Q: What does LDA give for Cr6AgSe8 (R-3)?
A: The computed electronic band gap is 0.00 eV.

Task: estimate the N12 result for Ca₂BiInS₅ (Cmc2₁, No. 36) (under an applied pressure of 2 GPa).
Answer: computed electronic band gap 1.70 eV

Q: What does r²SCAN+D3(BJ)-ATM give for C₂Cl₁₆Si₆ (P1̄, No. 2) (under an applied pressure of 1.5 GPa)?
A: The computed electronic band gap is 4.93 eV.

Q: What does HISS give for V₄CoNi₃Si₄ (Pmm2, No. 25) (under an applied pressure of 6 GPa)?
A: The computed electronic band gap is 0.00 eV.